Computed values

ωB97X-D3(BJ) predicts that the transition state of the gas-phase reaction MoH2Cp2 + Si(CH3)(OSiH3)3 → MoH2(CH3)Cp + Si(OSiH3)3(cyclo[CHCHCHCHCH]) (singlet path, step 2 of 2; second reactant: a molecular model of a methyl; surface modeled: a low-k organosilicate) has a d(Si–C) for the bond formed by the reaction of 2.07 Å and a Si–C Mayer BO (bond made in the reaction) of 0.66.

HSE06 (partly with r2SCAN force constants) + T-matrix and Boltzmann transport gives Zn on Zr's site in monoclinic ZrO2 [P21/c] (charge -2, no free-carrier scattering, 1e20 defects/cm³) (remark: the same calculation in r2SCAN missed its lab check on dopants that give free carriers; the defect's scattering is probably a little low; the host's anharmonic force constants fit less well than usual) a mean phonon relaxation rate due to defect scattering at 4 THz of 110 ns⁻¹.

DFT-HSE06 predicts that Se incorporated on the O sublattice in HZO [P2_1] (ordered alloy structure, 2a position with a local environment of 2 Zr, 1 Hf and 1 O, site–neighbour distances averaging 2.21 Å) (remark: this charge state isn't settled) has a nearest-neighbor Se-O distance (charge state +4) of 1.77 Å, a Se off-site displacement, q = +4 of 1.29 Å, a nearest-neighbor Se-O distance (charge state +2) of 1.85 Å, a Se off-site displacement, q = +2 of 0.18 Å, a nearest-neighbor Se-Zr distance (charge state 0) of 2.42 Å and a Se off-site displacement, q = 0 of 0.47 Å.

DD-PBE0 on HSE06 geometries gives an In-on-P antisite in ZB indium phosphide (charge 0, spin 1, about C3v symmetry, nucleus: P with 4 In at 2.53 to 2.56 Å, 4.34 Å from the atom with the most spin, mean of 3 alike) (remark: the isotropic part lacks core polarization) a ³¹P isotropic hyperfine interaction a_iso of 11.2 MHz and a ³¹P anisotropic hyperfine coupling constant b (A∥ = a + 2b) of 5.65 MHz.

r2SCAN+rVV10 on r2SCAN geometries predicts that an extra Pb atom in amorphous Si3N4 (charge 0, mean over cells' lowest sites) (remark: not checked against measurements; a learned potential made the glass; the guest binds to a flaw of the glass in some cells) has a solution energy relative to bulk Pb of 1.21 eV and a solution energy (atomic Pb reference) of -1.89 eV.

DFT-r2SCAN predicts that an O atom (bonded to 1 Ga and 3 Zn; to 1 Ga and 2 Zn without the defect; 2.59 Å from the defect) at an O vacancy holding two H (charge 0; as two H on metals; the missing O was bonded to 1 In, 1 Ga and 1 Zn; nearest metals Zn at 2.1 Å, Ga at 2.2 Å, In at 2.6 Å, Ga at 2.8 Å and Zn at 3.1 Å) in In-Ga-Zn oxide (amorphous, 1:4:1 metal atomic ratio) (remark: not checked against measurements; a learned potential made the glass; with the core hole its sign may differ) has an O 1s binding energy shift in the initial-state approximation, relative to the O mean in the pristine film of 0.29 eV and a defect-induced initial-state shift in the O 1s binding energy of the same atom of 0.36 eV.

HSE06-D3(BJ) on r2SCAN+rVV10 geometries gives polar α-In2Se3-type monolayer Al2Se3 covered with a monolayer of SnSe2 (1×1 on 1×1 supercell, polar layer strained to match, polarization pointing away from SnSe2, which sits on the sixfold-coordinated side) (remark: not checked against measurements) a change in electrostatic potential from the vacuum below to the vacuum above of -1.939 V.

transition-state theory on RPBE with r2SCAN+rVV10's prefactor gives an isolated W adatom on Cu(110) under 3% biaxial compressive strain (remark: not checked against measurements; the adatom is metastable, as it's lower once it enters or rearranges the surface; the adatom is partly embedded, or the surface buckles under it; the prefactor is assumed, and may be tenfold off) a per-path rate constant for adatom exchange with a surface atom at 25 °C of 1.1e+10 s⁻¹, a per-path rate constant for adatom exchange with a surface atom at 100 °C of 3.9e+10 s⁻¹ and a per-path rate constant for adatom exchange with a surface atom at 250 °C of 1.7e+11 s⁻¹.

PBEsol ΔSCF on r2SCAN+rVV10 geometries predicts that a C atom (bonded to 2 H, C and Al, and to Si of the surface) of intact adsorbed AlEt3 on clean β-Si3N4(0001) slab (adsorption density 0.67 nm⁻²) (remark: not checked against measurements; the surface is metastable, as it has a lower form; at best metastable, as a reacted form is lower) has a C 1s binding energy minus that of C with bonds to 2 H, C and Al in triethylaluminium vapour of 1.07 eV.

HSE06+D3(BJ) predicts that S at the O site near the interface of a-HfO2 on ML MoS2 (site in the amorphous HfO2 film, 5.5 Å off interface 2, CN = 3 (Hf)) (remark: one site in one model) has an integrated spin density in charge state 0 of 0.00 Bohr magnetons, a shortest interatomic distance from the S atom to a bonded neighbour, Hf, charge state 0 of 2.503 Å and an IAO partial charge on S (charge state 0) of -0.50 e.

transition-state theory on HSE06-D3(BJ)//r2SCAN+rVV10 predicts that the reaction Sn-O-H* + SiCl4 → Sn-O-SiCl3* + HCl (next cycle's ligand exchange; following O-H* + SnCl4 → O-SnCl3* + HCl and then O-SnCl3* + H2O → O-SnCl2(OH)* + HCl and then O-SnCl2(OH)* + H2O → O-SnCl(OH)2* + HCl and then O-SnCl(OH)2* + H2O → O-Sn(OH)3* + HCl; the grafted Sn is bonded to one O and one OH of the surface) on α-cristobalite SiO2(101) with 4.9 single silanols per nm² (1.63 nm² cell) (remark: r2SCAN+rVV10 missed its lab check on barriers; a higher saddle may lie on the way; the starting surface has a lower form) has a log10 k for the surface reaction of the adsorbed reactant (k in s⁻¹, 300 °C) of 7.1 and a log10 k for the surface reaction of the adsorbed reactant (k in s⁻¹, 400 °C) of 7.7.

optB88-vdW//rev-vdW-DF2 gives the surface reaction CHCHCCHCHC_ads → CHCHCCH_ads + CHC_ads over Rh(100) (remark: the same calculation in rev-vdW-DF2 missed its lab check) an intrinsic activation energy of the surface step, from the adsorbed reactant of 1.10 eV.

HSE06 (partly with r2SCAN force constants) + T-matrix and Boltzmann transport gives an As interstitial in wurtzite aluminum nitride [P6_3mc] (charge state 0, 1 unpaired electron, defect density 1e20 cm⁻³, isotropic average) (remark: the same calculation in r2SCAN missed its lab check; leaves out scattering by the defect's spin or reorientation) a phonon thermal conductivity at 200 K of 135 W/(m K), a phonon thermal conductivity at 400 K of 82.8 W/(m K) and a phonon thermal conductivity at 600 K of 62.7 W/(m K).

r2SCAN-D4//ωB97X-D3(BJ) predicts that gaseous Se(NH2)(NHtBu) (name: amido(tert-butylamido)selenium) (remark: not checked against measurements; the ion is at best metastable) has an IE_ad of 7.18 eV, an adiabatic electron affinity of 0.11 eV and a vertical detachment energy of the anion of 1.37 eV.

r2SCAN+rVV10//rev-vdW-DF2 gives the reaction AlH3(N(CH3)3)* → AlH3* + N(CH3)3* on Al/Sc-terminated Al3Sc(111) precovered with 3.4 N(CH3)2 per nm² (A = 1.16 nm²) (remark: the same calculation in rev-vdW-DF2 missed its lab check on clean surfaces' barriers; the layer rearranges into a higher form than its reference, and a lower one may exist; only an estimate, as no saddle converged) an ETS − E(gas-phase reactant) of -0.03 eV and a ΔΔE_TS (covered − clean, each vs. gas phase) of 0.83 eV.

DFT-r2SCAN gives ruthenium on Si sites in the tetragonal MoSi2(110) / Ti-terminated TiN(111) coincidence interface (most favorable segregation site, 1 solute per 0.71 nm², supercell with 4:9 surface cells, rotation angle 0.1°, in-plane strains in TiN of 0.9% and 0.6%) (remark: an idealized interface, with no sites tried inside the TiN; may not be fully relaxed) a r_min(Ru–Mo) measured from the solute of 2.55 Å, a r_min(Ru–Ti) measured from the solute of 2.58 Å, a r_min(Ru–Si) measured from the solute of 2.60 Å, a r_min(Ru–N) measured from the solute of 3.30 Å, a net atomic charge of the Ru solute (Bader) of -0.89 e and a m_Hirshfeld of the Ru solute of 0.00 Bohr magnetons.